Computed values

At the r²SCAN level, a zirconium diboride(11-20) slab in P6/mmm (AlB2-type structure, 15.8 Å thick slab, stepped surface, 5.49 × 7.10 Å cell, one of the two faces, Zr atom 0.78 Å below the topmost atom) shows a Bader charge of 1.74 e and a minimum Zr-B distance of 2.582 Å.

According to PBEsol, Co in P63/mmc (under a constant hydrostatic pressure of 8 GPa, in tension along [0001], other stresses relaxed, stress and strain counted from the hydrostatic state) (remark: past the first instability in PBEsol) has a smallest Christoffel matrix eigenvalue ρv² over all directions at 12.5% tensile strain of 36.3 GPa and a smallest Christoffel matrix eigenvalue ρv² over all directions at 20% tensile strain of -2.9 GPa.